Calculated properties

formula	space group	case	functional	remark	result
the gas-phase dissociation RuHCl⁻ → RuH + Cl⁻	-	-	ωB97M-V//ωB97X-D3(BJ)	not checked against measurements	reaction energy for dissociation at 0 K 2.23 eV
first intermediate in the aqueous cleavage of the Zn-O bond of Zn(OH)(H2O)2-OIn(OH)2(H2O) (a cluster model of an oxide of In, Ga, Zn or Sn, such as IGZO or ITO) by HF2⁻	-	3 further explicit waters, etchant at 1 mol/L, a path on which the metal first binds the new group; at this point: with the bond whole and a new group other than water on the metal	B3LYP-D4/C-PCM	-	Zn(central)–O(leaving) bond length 2.004 Å; interatomic distance between Zn and F in the new bond 1.916 Å; entering group–reaction centre–leaving group bond angle 112 degrees
rutile SnO2	P42/mnm	Cl on O's site	HSE06 hybrid DFT	-	nearest-neighbour distance d<sub>NN</sub> of Cl (neighbour: Sn), charge +1 2.36 Å; displacement of Cl from the lattice site in charge state +1 0.30 Å
N dangling bond (backed by two Si) with Se in place of the N near the interface of nitrided SiO2 on Si(001)	-	2.0 Å into the amorphous SiO2 from interface 2	HISS	one site in one model; shallow levels aren't counted	stable charge state throughout the Si band gap 0.00 e
second transition state in the aqueous cleavage of the Si-N bond of Si(OH)2-NH in the ring Si(OH)2NH(SiH2NH)2 (a cluster model of silicon nitride) by HF	-	3 further explicit waters, etchant at 1 mol/L, associative path; at this point: Si-N breaks	B3LYP-D4/C-PCM	-	Si(central)–N(leaving) bond length 2.453 Å; abs(ν<sub>imag</sub>) 167 1/cm
Heusler ScCu<sub>2</sub>In	Fm-3m	-	RPBE + Boltzmann transport	the same calculation in r2SCAN missed its lab check	electron-phonon resistivity ρ<sub>e</sub>-ph at T = 295 K 15.7 micro-ohm cm; electron-phonon resistivity ρ<sub>e</sub>-ph at T = 373 K 19.9 micro-ohm cm; electron-phonon resistivity ρ<sub>e</sub>-ph at T = 673 K 35.5 micro-ohm cm
S_Al in CoAl(110) (Al/Co-terminated, site depth 2.1 Å)	-	-	r²SCAN+rVV10 on rescaled rev-vdW-DF2 geometries	the same calculation in rev-vdW-DF2 missed its lab check on pure metals; the slab may have a lower magnetic state	substitutional formation energy E<sub>f</sub> (μ_S from gaseous H<sub>2</sub>S minus H<sub>2</sub>, μ_Al from bulk solid Al) 1.86 eV; energy of segregation from the corresponding site 4.1 Å deep to this site (negative if favorable) -0.96 eV
metathesis reaction HfCl<sub>4</sub> + SiH<sub>2</sub>Cl<sub>2</sub> → HfHCl<sub>3</sub> + SiHCl<sub>3</sub> in the gas phase	-	-	ωB97M-V//ωB97X-D3(BJ)	-	Eckart tunnelling factor κ at 100 °C for the highest TS 1; Eckart tunnelling factor κ at 200 °C for the highest TS 1; Eckart tunnelling factor κ at 300 °C for the highest TS 1; Eckart tunnelling factor κ at 400 °C for the highest TS 1
amorphous In-Zn-O with In:Zn = 1:5	-	In atom (bonded to 5 O; 3.56 Å from the defect) at an O vacancy holding two H (charge +2; as one H on metal and a hydroxyl; the missing O was bonded to 3 In; nearest metals In at 2.1 Å, In at 2.2 Å, In at 2.9 Å, Zn at 3.5 Å and In at 3.6 Å)	r2SCAN meta-GGA	such values missed their lab check, which had only other elements; a learned potential made the glass; the sign means little, as η is near 1	quadrupole coupling constant C_Q of ¹¹⁵In -153 MHz; EFG asymmetry parameter η 0.95
tetragonal SrTiO3	I4/mcm	vacancy of Sr next to interstitial H, charge 0, spin 1/2, about C1 symmetry	HSE06 hybrid DFT	this charge is never the stable one; some of the distortion may be the host's own	total spin population on the H atoms 0.00 electrons; total spin population on the O atoms 1.07 electrons; total spin population on the Sr atoms -0.01 electrons; total spin population on the Ti atoms -0.07 electrons
O loss from MoOBr<sub>2</sub>* to give MoBr<sub>2</sub>* and O* on the Si-terminated (10-11) facet of hexagonal-phase MoSi<sub>2</sub>	-	-	rev-vdW-DF2	this method puts whole depositions too far uphill	reaction energy with each species adsorbed separately 0.30 eV
the reaction CH3C(C)CH* → CH3C(C)C* + H* on Rh(111)	-	-	harmonic transition-state theory on RPBE//rev-vdW-DF2	-	decadic logarithm of the forward rate coefficient in s⁻¹ at 200 °C 5.8; decadic logarithm of the forward rate coefficient in s⁻¹ at 300 °C 7.1; decadic logarithm of the forward rate coefficient in s⁻¹ at 400 °C 8.0; lg(k<sub>rev</sub>/s⁻¹) at 300 °C, site-normalised, unit coverages 8.5
surface reaction CH<sub>3</sub>CO_ads → CH<sub>2</sub>CO_ads + H_ads on Ir(111) with 15.5 × 10¹⁴ cm⁻² of preadsorbed Zn	-	1.03 nm² cell	rev-vdW-DF2	this method missed its lab check on clean surfaces' barriers	barrier height from the adsorbed reactant to the transition state 1.63 eV; reverse activation barrier from the separately adsorbed products 0.52 eV; transition-state destabilisation relative to the clean surface, both energies referenced to the gas (positive = less stable) 2.19 eV
Ne + Nb system (two neutral atoms in free space)	-	lowest electronic state found, the interaction energy over the bare nuclei's repulsion	scalar-relativistic r²SCAN	not checked against measurements	screening function φ(1.1 Å) 0.00838; screening function φ(1.2 Å) 0.00618; screening function φ(1.3 Å) 0.00447; screening function φ(1.4 Å) 0.00316; screening function φ(1.5 Å) 0.00215; screening function φ(1.6 Å) 0.00144
sublimation Sn2(OiPr)2Cl2(s) → Sn2(OiPr)2Cl2(g)	-	molecular crystal, space group P21/c, 2 formula units per primitive cell	r²SCAN-D4//rev-vdW-DF2	the same calculation in rev-vdW-DF2 missed its lab check on differences between like compounds; the molecule's bonding changes as it leaves the crystal	static sublimation energy without vibrational contributions 125.5 kJ/mol; ΔH<sub>sub</sub>(298 K) 120.9 kJ/mol; change in D4 dispersion energy on sublimation (static, gas minus crystal) 62.0 kJ/mol
silicon	Fd-3m	zinc interstitial at the extrinsic Frank partial, Burgers vector 1/3⟨111⟩, line along ⟨110⟩, fault plane (111), core structure: 5/7 ring, with every atom fourfold, one defect per 15.4 Å of line	r2SCAN meta-GGA	-	nearest-neighbor distance of Zn at the dislocation core, charge state 0 2.28 Å; Löwdin Q(Zn), core site, charge state 0 1.15 e; lowest-energy site to core center distance (q = 0) 2.1 Å; percentage excess in Voronoi volume, in the pristine core, at its preferred site in charge state 0 2.4 %